Computed values

r2SCAN+rVV10 run on CsHgSiTe3 (C2/m, No. 12) finished: ρ = 5.57 g cm⁻³, energy relative to competing phases = 16 meV atom⁻¹, crystal binding energy relative to isolated atoms = 2.79 eV per atom